* hexagonal LaPd5 (space group P6/mmm): r2SCAN La 5d projected DOS at the Fermi level (states/eV per La atom) 0.22, La 4f projected DOS at the Fermi level (states/eV per La atom) 0.036, Pd 4d projected DOS at the Fermi level (states/eV per Pd atom) 1.03
* LaPd8P2 (space group C2/m): r2SCAN La 5d projected DOS at the Fermi level (states/eV per La atom) 0.36, La 4f projected DOS at the Fermi level (states/eV per La atom) 0.049, Pd 4d projected DOS at the Fermi level (states/eV per Pd atom) 0.28, P 3p projected DOS at the Fermi level (states/eV per P atom) 0.41
* tetragonal Cu4SSe2Te (space group I-4): r2SCAN Cu 3d projected DOS at the Fermi level (states/eV per Cu atom) 0.46, Te 5s projected DOS at the Fermi level (states/eV per Te atom) 0.016, Te 5p projected DOS at the Fermi level (states/eV per Te atom) 1.26, Se 4p projected DOS at the Fermi level (states/eV per Se atom) 0.81, S 3p projected DOS at the Fermi level (states/eV per S atom) 0.60
* HgTl2S (space group R3m): r²SCAN+rVV10 Hg 5d projected DOS at the Fermi level (states/eV per Hg atom) 0.001, Tl 6s projected DOS at the Fermi level (states/eV per Tl atom) 0.022, Tl 6p projected DOS at the Fermi level (states/eV per Tl atom) 0.11, S 3p projected DOS at the Fermi level (states/eV per S atom) 0.055
* Fe4Ge (space group I4/m): r2SCAN Fe 3d projected DOS at the Fermi level (states/eV per Fe atom) 0.54, Ge 4s projected DOS at the Fermi level (states/eV per Ge atom) 0.055, Ge 4p projected DOS at the Fermi level (states/eV per Ge atom) 0.22
* tetragonal LaMgSn6 (space group P4/mmm): r2SCAN La 5d projected DOS at the Fermi level (states/eV per La atom) 0.62, La 4f projected DOS at the Fermi level (states/eV per La atom) 0.14, Sn 5s projected DOS at the Fermi level (states/eV per Sn atom) 0.067, Sn 5p projected DOS at the Fermi level (states/eV per Sn atom) 0.37
* cubic PdRhSnZr (space group F-43m): r2SCAN Zr 4d projected DOS at the Fermi level (states/eV per Zr atom) 0.84, Rh 4d projected DOS at the Fermi level (states/eV per Rh atom) 0.60, Pd 4d projected DOS at the Fermi level (states/eV per Pd atom) 0.44, Sn 5s projected DOS at the Fermi level (states/eV per Sn atom) 0.035, Sn 5p projected DOS at the Fermi level (states/eV per Sn atom) 0.45
* Ti2CN (space group P4/mmm): r2SCAN Ti 3d projected DOS at the Fermi level (states/eV per Ti atom) 0.50, C 2p projected DOS at the Fermi level (states/eV per C atom) 0.13, N 2p projected DOS at the Fermi level (states/eV per N atom) 0.091